Calculated properties

At the hybrid DFT (HSE06) level, W2MoTe2Se4 (P-6m2) shows a computed band gap of 1.15 eV.
At the hybrid DFT (HSE06) level, tetragonal GdBi₂O₄F (P4/mmm, #123) shows a computed least direct gap of 2.47 eV and a computed band gap with spin-orbit coupling of 2.13 eV.
At the DFT (r2SCAN) level, tetragonal EuV₂PoO₈ (I4̄m2, #119) shows a sizes of spin moments (with spin-orbit coupling, Eu) of 6.30 μB, a sizes of spin moments (with spin-orbit coupling, V) of 0.08 μB and a net spin moment (with spin-orbit coupling) of 6.67 μB per formula unit.
According to DFT (r2SCAN), SiB3 (Imma) has an electron effective mass of 0.61 m_e.
According to r²SCAN+rVV10 shifted to the HSE06 gap, monoclinic Tl₂TeI₄Cl₂ (C2/m, #12) has a refractive index at long wavelengths of 2.64, an electronic permittivity of 6.98, a refractive index at 589 nm of 3.15, a birefringence at long wavelengths of 0.385, a birefringence at 589 nm of 0.866 and an onset of direct absorption at 1 per μm of 2.30 eV.
At the hybrid DFT (HSE06) level, Ag2Cr2TiS6 (P-31m) shows a computed least direct gap of 1.48 eV.
According to r²SCAN+U+rVV10, monoclinic Ga₂VBr₈ (C2/m, #12) has an elastic constant (C11) of 19.0 GPa, an elastic constant (C12) of 10.4 GPa, an elastic constant (C13) of 5.3 GPa, an elastic constant (C22) of 11.5 GPa, an elastic constant (C23) of 5.8 GPa and an elastic constant (C33) of 43.8 GPa.
According to r²SCAN+U+rVV10, triclinic K₂MoBrCl₆ (P1, #1) has an electron density of states mass of 4.9 m_e, an effective density of conduction states at 300 K of 2.7e+20 per cm³, a distance to the next conduction band of its spin of 0.12 eV, a distance to the conduction bottom of the other spin of 1.40 eV, a hole mass of 2.6 m_e and a hole density of states mass of 2.0 m_e.
At the DFT (r2SCAN) level, monoclinic Sr₃Au₃Zn₈ (C2/m, #12) shows a unscreened plasma energy of free electrons of 4.36 eV, a least unscreened plasma energy over polarisations of 3.82 eV, a lowest plasmon of 10.98 eV, a plasmonic quality −ε1/ε2 at 633 nm of 0.87, a sunlight absorbed by an opaque piece of 30 % and a daylight through a 10 nm film of 29 %.
According to DFT (r2SCAN), monoclinic Pd₃Pt₂Au₄ (C2/m, #12) has a formation energy of -0.03 eV/atom.
According to DFT (r2SCAN), orthorhombic Ca₂Co₅Si₄ (Fmmm, #69) has a resistivity times mean free path along worst axis of 80.3 ×10⁻¹⁶ Ω m².
According to r²SCAN+U+rVV10 shifted to the HSE06 gap, rhombohedral Na₂PbVCl₆ (R3, #146) has a refractive index at long wavelengths of 1.83, an electronic permittivity of 3.34, a refractive index at 589 nm of 1.87, a birefringence at long wavelengths of 0.004, a birefringence at 589 nm of 0.002 and a Abbe number of 25.
At the r²SCAN+rVV10 level, orthorhombic BiSbS₃ (Pnma, #62) shows a bulk over shear modulus of 3.37, a longitudinal sound speed of 2.82 km/s, a transverse sound speed of 1.30 km/s, a mean sound speed of 1.47 km/s, a Debye temperature of 146 K and a minimum lattice thermal conductivity of 0.34 W/(m K).
At the DFT (r2SCAN) level, orthorhombic YNiSi₃ (Cmmm, #65) shows a plasma frequency of 4.16 eV, a rms Fermi velocity of 6.78 ×10⁵ m/s, a resistivity times mean free path of 20.4 ×10⁻¹⁶ Ω m², a lowest plasma frequency of 2.61 eV, a highest plasma frequency of 4.88 eV and a resistivity times mean free path along best axis of 15.4 ×10⁻¹⁶ Ω m².
According to DFT (r2SCAN), trigonal K₂Hf(AsO₄)₂ (P3̄, #147) has an electron density of states mass of 0.52 m_e, an effective density of conduction states at 300 K of 9.5e+18 per cm³, a distance to the next conduction band of 1.24 eV, a hole mass of 11 m_e, a hole density of states mass of 17 m_e and an effective density of valence states at 300 K of 1.8e+21 per cm³.
According to DFT (r2SCAN), monoclinic KOsOF₄ (C2/m, #12) has an electrons per atom (filled shells, K 3p) of 6.0, a band centre from the valence band top (filled shells, K 3p) of -12.18 eV, an electrons per atom (filled shells, Os 5d) of 5.1, a band centre from the valence band top (filled shells, Os 5d) of -4.69 eV, an electrons per atom (filled shells, O 2p) of 4.8 and a band centre from the valence band top (filled shells, O 2p) of -4.54 eV.